DFT results

r2SCAN + SOC run on BiI3 (P-31m), electrons finished: peak τ-scaled power factor σS²/τ at 300 K = 2.4 ×10¹⁰ W/(m K² s), peak τ-scaled power factor σS²/τ at 600 K = 6.5 ×10¹⁰ W/(m K² s), peak τ-scaled power factor σS²/τ at 900 K = 12 ×10¹⁰ W/(m K² s)